Calculated properties

With SOGGA, we obtain for NiAs-type IrSn ((11-20)-plane biaxial strain: +1.5%) a DOS near E_F (about ±0.2 eV) of 0.382 states/eV per atom, a mean magnitude of the group velocity on the Fermi surface of 7.960 10⁵ m/s, a strain-induced change in total energy of 4.987 meV/atom and a direction-averaged in-plane stress σ_ip (positive for tension) of 2.654 GPa. With HISS, we obtain for Fr4Na4Te3Se [I4mm] ([110] axis strained uniaxially by +2%) a min. optical phonon freq. at Γ (imag. as negative) of 26.82 cm^-1. Calculations on NaBiSeTe [R3m] with GGA-PBEsol yield a formation energy per atom of -0.62 eV atom⁻¹. With AM05, we obtain for CsCuClBr [Cmcm] a conduction-band effective mass of 0.32 m_e. Calculations on Sr2OTe [P4/nmm] with r2SCAN meta-GGA yield a cell parameter a of 4.790 angstrom, a c of 9.544 angstrom and a mean first-shell distance at the Sr site of 2.490 angstrom. Calculations on Ir2SnPb3 [Pn-3m] with optB88-vdW yield a calculated bandgap of 0.00 eV. Calculations on Ta3Ag2Au [C2/m] with WC yield a calculated bandgap of 0.00 eV. With HSE06 hybrid DFT, we obtain for BaPdO3 [R-3] (in the CaPdO3 lattice) a calculated bandgap of 2.42 eV. With r2SCAN meta-GGA, we obtain for B2 MnPd [Pm-3m] (-2% biaxial strain in the (110) plane) (remark: not the ground state) a magnetization M of 2.27 μ_B/atom. Calculations on Al3As2Sb [I-4m2] with DFT-LDA (remark: doubtful) yield a conduction-band effective mass of 0.33 m_e. Calculations on SrPd2As2 [Fmmm] with GGA-PBEsol yield a cell parameter a of 6.155 angstrom, a unit-cell edge length b of 6.169 angstrom, a c of 10.23 angstrom, a theoretical density of 7.698 g/cm3, a nearest-neighbor distance averaged over all atoms of 2.690 angstrom and a mean separation ⟨d⟩ between strontium and its 16 closest neighbors of 3.347 angstrom. With GGA-PBEsol, we obtain for SnSi3 [Pmmn] ((010)-plane biaxial strain: -2.25%) a volume per atom of 22.6 Å^3/atom.